formula	case	theory	result
gas-phase reaction GaF3(OMe2) → GaF3 + Me2O	-	PBE0-D3(BJ)	d_reactant(Ga-O), leaving ligand 1.998 angstrom; sum of Wiberg-Mayer bond orders to the leaving ligand 0.37; relaxed force constant of the dissociating bond 125 N/m; net charge on the dissociating ligand in the undissociated reactant from Bader analysis 0.11 e; vertical electronic dissociation energy (unrelaxed fragments) 152 kJ mol⁻¹
gas-phase reaction GaH3(OMe2) → GaH3 + Me2O	-	PBE0-D3(BJ)	d_reactant(Ga-O), leaving ligand 2.146 angstrom; sum of Wiberg-Mayer bond orders to the leaving ligand 0.32; relaxed force constant of the dissociating bond 65 N/m; net charge on the dissociating ligand in the undissociated reactant from Bader analysis 0.05 e; vertical electronic dissociation energy (unrelaxed fragments) 80 kJ mol⁻¹
gas-phase reaction Ga(OtBu) → Ga + OtBu	-	PBE0-D3(BJ)	d_reactant(Ga-O), leaving ligand 1.788 angstrom; sum of Wiberg-Mayer bond orders to the leaving ligand 1.02; relaxed force constant of the dissociating bond 273 N/m; net charge on the dissociating ligand in the undissociated reactant from Bader analysis -0.68 e; vertical electronic dissociation energy (unrelaxed fragments) 403 kJ mol⁻¹
gas-phase reaction Ga(NMe2)2(OiPr) → Ga(NMe2)2 + OiPr	-	PBE0-D3(BJ)	d_reactant(Ga-O), leaving ligand 1.783 angstrom; sum of Wiberg-Mayer bond orders to the leaving ligand 0.82; relaxed force constant of the dissociating bond 348 N/m; net charge on the dissociating ligand in the undissociated reactant from Bader analysis -0.66 e; vertical electronic dissociation energy (unrelaxed fragments) 385 kJ mol⁻¹
gas-phase reaction GaCl(OH)2 → GaCl(OH) + OH	-	PBE0-D3(BJ)	d_reactant(Ga-O), leaving ligand 1.755 angstrom; sum of Wiberg-Mayer bond orders to the leaving ligand 0.89; relaxed force constant of the dissociating bond 412 N/m; net charge on the dissociating ligand in the undissociated reactant from Bader analysis -0.60 e; vertical electronic dissociation energy (unrelaxed fragments) 422 kJ mol⁻¹
gas-phase reaction Ga(acac) → Ga + acac	acac: acetylacetonato	PBE0-D3(BJ)	d_reactant(Ga-O), leaving ligand 2.034 angstrom; sum of Wiberg-Mayer bond orders to the leaving ligand 1.01; net charge on the dissociating ligand in the undissociated reactant from Bader analysis -0.74 e; vertical electronic dissociation energy (unrelaxed fragments) 482 kJ mol⁻¹
gas-phase reaction GaF2(OH) → GaF2 + OH	-	PBE0-D3(BJ)	d_reactant(Ga-O), leaving ligand 1.748 angstrom; sum of Wiberg-Mayer bond orders to the leaving ligand 0.92; relaxed force constant of the dissociating bond 425 N/m; net charge on the dissociating ligand in the undissociated reactant from Bader analysis -0.59 e; vertical electronic dissociation energy (unrelaxed fragments) 411 kJ mol⁻¹
gas-phase reaction Ga(NMe2)2(OH) → Ga(NMe2)2 + OH	-	PBE0-D3(BJ)	d_reactant(Ga-O), leaving ligand 1.786 angstrom; sum of Wiberg-Mayer bond orders to the leaving ligand 0.84; relaxed force constant of the dissociating bond 356 N/m; net charge on the dissociating ligand in the undissociated reactant from Bader analysis -0.66 e; vertical electronic dissociation energy (unrelaxed fragments) 441 kJ mol⁻¹
gas-phase reaction Ga(thd)3 → Ga(thd)2 + thd	thd: 2,2,6,6-tetramethyl-3,5-heptanedionato	PBE0-D3(BJ)	d_reactant(Ga-O), leaving ligand 1.963 angstrom; sum of Wiberg-Mayer bond orders to the leaving ligand 0.86; net charge on the dissociating ligand in the undissociated reactant from Bader analysis -0.71 e; vertical electronic dissociation energy (unrelaxed fragments) 510 kJ mol⁻¹